First-principles data

Formula, Space group, Case, Method, Remark, Highest zone-center phonon frequency [cm-1]
Ag1 Mn2 Sb1 Te4, #121, -, PBEsol, not the ground state; without LO-TO splitting, 193
Ti5WPt4, P4/mmm, -, MACE-MPA-0 (machine-learned potential), without LO-TO splitting, 269
Ba-Ag-Cu-Bi compound BaAgCuBi₂, #129, -, PET-MAD-S 1.6 (machine-learned potential), without LO-TO splitting, 161
lithium hafnium fluoride Li₂HfF₆, #162, at 6 GPa, r2SCAN, without LO-TO splitting, 621
Mg-Pt compound MgPt₂, #227, -, MACE-MPA-0 (machine-learned potential), without LO-TO splitting, 243
Ge6 Pb1 Si5, #156, -, PET-OMat-S (machine-learned potential), without LO-TO splitting, 453
molybdenum hafnium tantalum carbide Mo₃Hf₂Ta₃C₈, #10, -, r2SCAN, without LO-TO splitting, 707
Sc2MnNi3, Cmmm, -, PET-OMat-S (machine-learned potential), without LO-TO splitting, 251
C₈H₁₀, #61, -4.5% biaxial strain in the (100) plane, r²SCAN+D3(BJ), without LO-TO splitting, 3421
gold lead germanide Au₅PbGe, #123, -, PBEsol, without LO-TO splitting, 173
cobalt iridium silicide CoIr₅Si₃, #119, -, PBEsol, without LO-TO splitting, 413
ZrPdCuIn, F-43m, -, PET-OMat-S (machine-learned potential), without LO-TO splitting, 170
zirconium niobium nitride Zr₄NbN₄, #87, -, MACE-MPA-0 (machine-learned potential), without LO-TO splitting, 484
Ge1 O3 Ti1, #38, -, MACE-MPA-0 (machine-learned potential), without LO-TO splitting, 621
barium zinc sulfide Ba₃ZnS₄, #167, -, MACE-MPA-0 (machine-learned potential), without LO-TO splitting, 300
Pd-Al compound Pd₃Al₅, #47, -, PBEsol, without LO-TO splitting, 363
As1 Cu1 Te1, #60, -, PET-OMat-S (machine-learned potential), without LO-TO splitting, 232
YbPd2Pt, P4/mmm, -, PBEsol, without LO-TO splitting, 179
scandium gallium aluminum nitride Sc₂GaAlN₄, #82, +3% uniaxial strain along [110], PBEsol, without LO-TO splitting, 632
C18H14O2S2, P-1, -, PET-MAD-S 1.6+D3(BJ) (machine-learned potential), without LO-TO splitting, 3198
Pt-Cu-Al compound Pt₂CuAl, #47, -, SevenNet-0 (machine-learned potential), without LO-TO splitting, 295
CoSn8, P-62m, -, PBEsol, without LO-TO splitting, 188
C₆H₂F₄, #14, at 4 GPa, rVV10, without LO-TO splitting, 3209
BaSrMnVO6, F-43m, -, PET-OMat-S (machine-learned potential), without LO-TO splitting, 659